vdW-DF-C09 predicts that a neutral As monovacancy (site 1 of 2) in ordered InAs0.8Sb0.2 [Cm, monoclinic] (30-atom cell, from the pure elements) (remark: doubtful: it includes the strain energy of another functional's geometry) has a formation energy of 2.27 eV.
HSE06 hybrid DFT gives a (1 0 0)-oriented ordered Cd0.4Hg0.6Te surface [Imm2, orthorhombic] (6.9 Å film) an ionization potential of 5.47 eV.